Computed values

Zr2CN (space group R-3m), (10-14) surface, slab: large | RPBE | energy of fluorine adsorption with the revised Perdew–Burke–Ernzerhof (RPBE) functional -1.437 eV
Ti5CN4 (10-110) surface (space group R-3m), slab: large | RPBE | energy of fluorine adsorption with the revised Perdew–Burke–Ernzerhof (RPBE) functional -1.43 eV
rock-salt LaTe (space group Fm-3m), (100) surface, slab: large | RPBE | energy of fluorine adsorption with the revised Perdew–Burke–Ernzerhof (RPBE) functional -2.05 eV
Cd4Zr3 (001) surface (space group I4/mmm), slab: large | RPBE | energy of fluorine adsorption with the revised Perdew–Burke–Ernzerhof (RPBE) functional -0.54 eV
Ir3Co (112) surface (space group I4/mmm), slab: large | RPBE | energy of fluorine adsorption with the revised Perdew–Burke–Ernzerhof (RPBE) functional 0.413 eV